Simulation summary

* ScIn3S6 (space group #146): PBEsol total magnetic moment per atom 0.00 μB per atom
* PbPa2O6 (space group #162): r²SCANh total magnetic moment per atom 0.00 μB per atom
* Hf4TaIr2Cu3Al2Sn3 (space group #5): r²SCAN total magnetic moment per atom 0.00 μB per atom
* Ba6Sr4Ac2Cu3O6N6 (space group Immm): PBEsol total magnetic moment per atom 0.00 μB per atom
* Y11Bi4InS24 (space group #2): HSE06 total magnetic moment per atom 0.00 μB per atom
* HfZr2TiSi6Se2 (space group #38): r²SCAN total magnetic moment per atom 0.00 μB per atom
* ruthenium monosilicide (space group #139): r²SCAN total magnetic moment per atom 0.00 μB per atom
* cobalt mononitride (space group #131): r²SCAN total magnetic moment per atom 1.00 μB per atom
* KNa13Ra7Ba14Hg7As14S14 (space group #143): r²SCAN total magnetic moment per atom 0.00 μB per atom
* Rb2MgZn2Si2H10 (space group #15): r²SCAN total magnetic moment per atom 0.00 μB per atom
* K4Ag(CN2)2Br (space group #71): r²SCAN+rVV10 total magnetic moment per atom 0.00 μB per atom
* Zr2Ta3Hg2C4 (space group P-3m1): r²SCAN total magnetic moment per atom 0.00 μB per atom
* Ni2TiIn (space group #51): r²SCAN total magnetic moment per atom 0.00 μB per atom
* Cu3PSe2S2 (space group #42): r²SCAN total magnetic moment per atom 0.00 μB per atom
* antimony tritelluride (space group #12): rev-vdW-DF2 total magnetic moment per atom 0.00 μB per atom
* Zr3CCl8 (space group #69): r²SCAN total magnetic moment per atom 0.00 μB per atom
* ScVSi (space group P4/nmm): r²SCAN (remark: the magnetic order is undecided) total magnetic moment per atom 0.20 μB per atom
* HfNTe (space group #12): r²SCAN total magnetic moment per atom 0.00 μB per atom
* TiNbO3 (space group #148): r²SCAN+U (remark: the magnetic order is undecided) total magnetic moment per atom 0.00 μB per atom
* Ta3C (space group #166): r²SCAN total magnetic moment per atom 0.00 μB per atom
* ScPt5Ge (space group #123): r²SCAN total magnetic moment per atom 0.00 μB per atom
* B9C2N9 (space group #160): r²SCAN+rVV10 total magnetic moment per atom 0.00 μB per atom
* Ni23Ge6Te4 (space group #38): r²SCAN+rVV10 total magnetic moment per atom 0.00 μB per atom
* CeFeO3 (space group Pnma): r²SCAN+U total magnetic moment per atom 0.00 μB per atom
* B17PN18 (space group #187): HSE06+D3 total magnetic moment per atom 0.00 μB per atom
* K9Ni5Sn5O19 (space group P1): r²SCAN+U total magnetic moment per atom 0.00 μB per atom
* Y3Ag2In (space group #164): r²SCAN total magnetic moment per atom 0.00 μB per atom
* CaGdLuO4 (space group Pnma): r²SCAN total magnetic moment per atom 0.00 μB per atom
* Sr3CaCu9Zn12N3 (space group #99): r²SCAN total magnetic moment per atom 0.00 μB per atom
* Sr5In (space group #62): r²SCAN total magnetic moment per atom 0.14 μB per atom
* LiMg2Al2PTe4 (space group #5): r²SCAN total magnetic moment per atom 0.00 μB per atom
* Cu3Cd2Zn2GaAl2Te8Se2 (space group #5): r²SCAN total magnetic moment per atom 0.00 μB per atom